Simulation summary

single Ti atom on free-standing graphene with a six-atom vacancy (one ring removed) whose 6 edge atoms are substituted by N by RPBE on r2SCAN+rVV10 geometries (remark: the same calculation in r2SCAN+rVV10 missed its lab check) -> binding energy (at its deepest site, against the free atom, positive if bound) 6.14 eV, energy relative to an adatom on the pristine sheet (at its deepest site) -5.02 eV